| Crystal | Space group | Theory | Hole effective mass (harmonic mean over directions) [mₑ] |
|---|---|---|---|
| ZnWN2 | P63/mmc | r2SCAN | 0.644 |